When CaGaIO6 (space group P-31c, trigonal) is calculated with r2SCAN, the gallium 4s occupation number per atom is 0.5, the VBM-referenced center of mass of the occupied Ga 4s partial DOS is -5.58 eV, the gallium 4p occupation number per atom is 0.7, the VBM-referenced center of mass of the occupied Ga 4p partial DOS is -3.61 eV, the iodine 5p occupation number per atom is 1.4 and the VBM-referenced center of mass of the occupied I 5p partial DOS is -5.70 eV.